## BaPt5In2 in P-3m1
r²SCAN results
density: 13.09 g/cm³
energy above competing phases: 66 meV/atom
cohesive energy: 5.03 eV/atom
states at Fermi level: 0.41 per eV per atom

## orthorhombic La-Pt compound LaPt in Cmcm, #63
r²SCAN results
energy of formation: -1.27 eV per atom
lab value: formation enthalpy -199 kJ/mol (298 K, high temperature calorimetry)

## monoclinic Y-Fe-Ni compound Y6Fe3Ni in Cm, #8, (1 0 -1) slab
r²SCAN results
surface energy: 0.92 J/m²

## MgFeCu2 in I-4m2
r²SCAN results
largest atomic moment: 2.90 μB
magnetisation: 0.00 T
size of the spin polarisation at Fermi level: 0.00 %
lead of parallel spins over the best other order: -11 meV per magnetic atom

## V6Fe12Ga5Ge in Cmmm, (130) surface
r²SCAN results
surface energy: 2.15 J/m²

## rhombohedral iron cobalt germanide (FeCoGe2) in R3m, #160
r²SCAN results
density: 7.03 g/cm³
energy above competing phases: 87 meV/atom
cohesive energy: 4.32 eV/atom
states at Fermi level: 0.26 per eV per atom

## La2Be2GeAs in P63mc
r²SCAN results
energy of formation: -0.85 eV per atom

## tetragonal copper magnesium iron oxide (Cu3MgFe8O16) in P-4m2, #115
r2SCAN+U results
density: 5.09 g/cm³
energy above competing phases: 81 meV/atom

## tetragonal silver zinc aluminum oxide (AgZn2AlO4) in I-42m, #121
HSE06 results
calculated least direct gap: 2.43 eV

## Nb3V2Ge in P21/m
r²SCAN results
net moment: 0.00 μB per atom

## rhombohedral Ba2O24Re3Sr6Ti5 in R-3, #148
r2SCAN+U results
energy of formation: -3.06 eV per atom

## Ga2O3 in Ia-3, no spin
r²SCAN results
calculated band gap: 3.25 eV
lab value: Ga2O3 (β, C2/m): band gap 4.8 eV (298 K)

## orthorhombic Al2N2O3SiSr in P212121, #19
derived from diffusion Monte Carlo on cohesion (with LDA's fixed nodes) and from the RPA on formation and cohesion (on r2SCAN's orbitals) results
shortfall of the RPA's cohesive energy: 0.26 eV per atom

## monoclinic nickel titanium oxide (Ni3TiO5) in P21/c, #14
r2SCAN+U results
density: 5.56 g/cm³
energy above competing phases: 29 meV/atom

## rhombohedral Ga3SbTe3 in R3m, #160
G0W0@r2SCAN (with r2SCAN's spin-orbit coupling added) results
calculated least direct gap by G0W0 with spin-orbit coupling: 0.99 eV
calculated excess of the least direct gap over the band gap by G0W0 with spin-orbit coupling: 0.13 eV

## orthorhombic BBe4LiN4 in Pmmn, #59, (1 2 1) slab
r²SCAN results
surface energy: 0.94 J/m²

## monoclinic barium lanthanum nickel arsenide (Ba2La2NiAs4) in P21/c, #14
r²SCAN results
remark: the magnetic order is undecided
net moment: 0.03 μB per atom

## tetragonal strontium ruthenium oxide (SrRu2O4) in P42/mmc, #131
r²SCAN results
largest atomic moment: 1.11 μB
magnetisation: 0.00 T
lead of parallel spins over the best other order: -6 meV per magnetic atom

## hexagonal rubidium chromium osmium oxide (RbCr2OsO6) in P6322, #182
r2SCAN+U results
calculated least direct gap: 1.62 eV

## monoclinic CO2 in C2, #5
optB86b-vdW results
density: 2.41 g/cm³
energy above competing phases: 249 meV/atom
lab value: CO2 (cubic, Pa-3): density 1.56 g/cm³ (194 K)

## rhombohedral AlAsGaP in R3m, #160
r²SCAN results
shear modulus: 50 GPa
Young's modulus: 124 GPa

## monoclinic scandium titanium oxide (ScTi2O5) in Cc, #9
r2SCAN+U results
remark: not an altermagnet
spin polarisation of a current along its best direction: 0.00 %
largest altermagnetic splitting: 0.00 eV
mean altermagnetic splitting: 0.000 eV

## orthorhombic B2O3 in Fdd2, #43
r2SCAN+rVV10 results
shear modulus: 13 GPa
Young's modulus: 32 GPa
lab value: B2O3 (amorphous): shear modulus 6.9 GPa, Young's modulus 17 GPa

## orthorhombic As2Se3Si3 in Cmc21, #36
r2SCAN+rVV10 results
net moment: 0.00 μB per atom

## trigonal Fe-Ru-Al compound FeRu3Al2 in P-3m1, #164
r²SCAN results
shear modulus: 129 GPa
Young's modulus: 325 GPa

## Cs3RbPb2Sn2 in C2
r2SCAN+rVV10 results
volume: 47.0 Å³ per atom

## tetragonal CCo4N5 in P-4m2, #115, (2 0 1) slab
r²SCAN results
surface energy: 1.11 J/m²

## orthorhombic terbium titanium tantalum nitride (TbTiTaN4) in Pbca, #61
r2SCAN+rVV10 results
energy of formation: -1.73 eV per atom

## hexagonal tantalum iron arsenide (TaFe2As3) in P-6m2, #187
r2SCAN+rVV10 results
volume: 15.7 Å³ per atom

## BiCoGeO5 in Pbam
r2SCAN+U+rVV10 results
volume: 12.6 Å³ per atom

## Ti3Sn in Pm-3n
r²SCAN results
largest atomic moment: 0.84 μB
magnetisation: 0.56 T
size of the spin polarisation at Fermi level: 2 %
lead of parallel spins over the best other order: 19 meV per magnetic atom

## Cu3Ge in Fm-3m
r²SCAN results
volume: 12.4 Å³ per atom